Simulation summary

Calculations on an orthorhombic intermetallic AuIn(001) slab (Cmcm) (d_slab = 6.4 Å) with HSE yield a calculated band-gap energy of 0.00 eV. Experimentally, bulk AuIn (phase not stated) has a band gap of 0 eV (a metal, no gap).
Calculations on hexagonal Ca3SeC3 (P-6m2) with WC yield a calculated band-gap energy of 1.04 eV.
Calculations on the (110) face of tetragonal Ca5Au4Ge (calcium gold germanide) (P4/mmm) (d_slab = 7.5 Å) with HISS yield a calculated band-gap energy of 0.00 eV.
With HSE, we obtain for a tetragonal intermetallic Y3Ag2In(110) slab (P4/mmm) (d_slab = 7.6 Å) a calculated band-gap energy of 0.00 eV.
With MS-B86bl, we obtain for RuPt4Pd (P4/mmm) a calculated band-gap energy of 0.00 eV.
With HSE, we obtain for the (001) surface of Fe8Sn (I4/mmm) (7.1 Å film) a calculated band-gap energy of 0.00 eV.
With LDA, we obtain for the (100) face of tetragonal Pd7AlGe2 (palladium aluminum germanide) (I4/mmm) (d_slab = 8.0 Å) a calculated band-gap energy of 0.00 eV.
With HSE, we obtain for a hexagonal intermetallic Y3Cu2In3(10-10) slab (P-62m) (d_slab = 12.9 Å) a calculated band-gap energy of 0.00 eV.
Calculations on the (100) face of tetragonal CaNi4Sb2 (calcium nickel antimonide) (P4_2/mnm) (d_slab = 7.5 Å) with HSE yield a calculated band-gap energy of 0.00 eV.
With r²SCAN, we obtain for the (100) face of tetragonal DyCu2Si2 (dysprosium copper silicide) (I4/mmm) (d_slab = 5.9 Å) (remark: doubtful: the cell isn't fully relaxed) a calculated band-gap energy of 0.00 eV.
With GW (G0W0 from PBEsol), we obtain for tetragonal Rb2SnBrCl5 (I4mm) a calculated band-gap energy of 4.52 eV.
Calculations on a tetragonal intermetallic Ag7Cu3(110) slab (P4/mmm) (d_slab = 6.0 Å) with HSE yield a calculated band-gap energy of 0.00 eV.